Calculated properties

Formula  System  Method  Remark  Result
Ti(10-10) (P63/mmc) on top of LaTe(100) (Fm-3m)  -  r²SCAN+rVV10  -  work of separation W_sep 2.26 J m-2; minimum distance across the interface d_min 2.75 Å; work function difference (film minus the substrate) 1.18 eV
O-terminated diamond(110)–Rh interface  -  r²SCAN  -  specific interfacial energy 2.81 J m-2
1L-WSi2N4 in contact with Co(10-10)  -  r²SCAN+rVV10 with HSE06 band edges  this method failed a lab check: a barrier's change between two contacts, against spectra  n-type barrier height 0.548 eV; p-type barrier height 2.146 eV
Te_Ge at the GaAs/Ge(110) heterointerface  1.46×10¹⁴/cm²  r²SCAN  -  site energy w.r.t. the main interface site (substitutional, bulk-like Ge) 0.22 eV; energy to move the impurity from the main interface site to a lattice site in the fourth germanium atomic layer 0.21 eV; ΔE (substituting for Ge in Ge atomic layer 2, relative to the main interface site) 0.20 eV; energy on the substitutional site in the first atomic layer of Ge relative to the main interface site 0.00 eV
Fm-3m Al(110) on P42/mnm MgTa2O6(101)  -  r²SCAN+rVV10  -  minimum distance across the interface d_min 1.78 Å; interfacial dipole shift 0.26 eV
P-4m2 InGaSb2(001) [zincblende (100)] on I-42d AgInTe2(001), fit 4  -  HSE06  not checked against measurements  ΔE_v (film relative to the substrate) 0.22 eV; ΔE_c (film relative to the substrate) -0.47 eV
P63/mmc C(0001) on P-4m2 InGaSb2(100) [zincblende (110)]  -  r²SCAN+rVV10 with HSE06 band edges  this method failed a lab check: a barrier's change between two metals on one substrate  n-type barrier height 0.10 eV; p-type barrier height 0.01 eV
GaSb(110)–VIr interface  -  r²SCAN  -  specific interfacial energy 1.07 J m-2